First-principles data

At the transition-state theory on rev-vdW-DF2//r²SCAN+rVV10 level, the etch step (*Ge)(*GeH)2Ge(OCH3) + HF(g) → (*Ge)(*GeH)GeF(OCH3) + *GeH2 (HF breaking the Ge-Ge chain bond) on H/Ge(110) at a coverage of one H on every top-layer Ge atom (A_cell = 1.36 nm²) (remark: r2SCAN+rVV10 missed its lab check on barriers) shows a log base 10 of the number of barrier crossings per second per open site from the gas at 25 °C and 1 Torr of -21.6, a log base 10 of the number of barrier crossings per second per open site from the gas at 250 °C and 1 Torr of -11.1, a log base 10 of the number of barrier crossings per second per open site from the gas at 600 °C and 1 Torr of -5.4, a base-10 logarithm of the first-order rate constant in s⁻¹ for reaction of the adsorbed reactant at 25 °C of -18.9, a base-10 logarithm of the first-order rate constant in s⁻¹ for reaction of the adsorbed reactant at 250 °C of -5.4 and a base-10 logarithm of the first-order rate constant in s⁻¹ for reaction of the adsorbed reactant at 600 °C of 1.9.

According to transition-state theory on HSE06-D3(BJ)//r²SCAN+rVV10, the etch step (*O)2SiF2 + Cl2(g) → (*O)SiClF2 + *OCl (Cl2 breaking the Si-O back bond; once the site has reacted with 1 HF) on α-quartz SiO2(10-10) with 7.6 vicinal silanols per nm² (A_cell = 1.31 nm²) (remark: r2SCAN+rVV10 missed its lab check on barriers; a lower path may exist) has a log base 10 of the number of barrier crossings per second per open site from the gas at 25 °C and 1 Torr of -50.2, a log base 10 of the number of barrier crossings per second per open site from the gas at 250 °C and 1 Torr of -27.7, a log base 10 of the number of barrier crossings per second per open site from the gas at 600 °C and 1 Torr of -15.7, a base-10 logarithm of the first-order rate constant in s⁻¹ for reaction of the adsorbed reactant at 25 °C of -45.2, a base-10 logarithm of the first-order rate constant in s⁻¹ for reaction of the adsorbed reactant at 250 °C of -20.7 and a base-10 logarithm of the first-order rate constant in s⁻¹ for reaction of the adsorbed reactant at 600 °C of -7.7.

At the transition-state theory on HSE06-D3(BJ)//r²SCAN+rVV10 level, the etch step (*Si)2(*SiBr)SiBr + HF(g) → (*Si)2SiBrF + *SiHBr (HF breaking the Si-Si dimer bond) on (100) silicon with a 2×1 dimer reconstruction and every dimer atom singly Br-terminated (A_cell = 1.18 nm²) (remark: r2SCAN+rVV10 missed its lab check on barriers) shows a log base 10 of the number of barrier crossings per second per open site from the gas at 25 °C and 1 Torr of -27.4, a log base 10 of the number of barrier crossings per second per open site from the gas at 250 °C and 1 Torr of -14.4 and a log base 10 of the number of barrier crossings per second per open site from the gas at 600 °C and 1 Torr of -7.3.